Calculated properties

ScRuIn (P-62m), (10-10) surface, 10.9 Å film | PBEsol | surface energy 1.55 J/m²
(100)-oriented ordered Cd0.4Zn0.6S0.4Se0.6 surface (Imm2, No. 44), thickness t = 8.0 Å | HSE06 | surface energy 0.34 J/m²
(11-20)-oriented Zr2C surface (R-3m, No. 166), thickness t = 8.3 Å | HSE06 (remark: doubtful: it includes the strain energy of another functional's geometry) | surface energy 2.65 J/m²
(010)-oriented HfPtSi surface (P2_1/m, No. 11), thickness t = 3.9 Å | PET-OMat-S (machine-learned potential) | surface energy 2.04 J/m²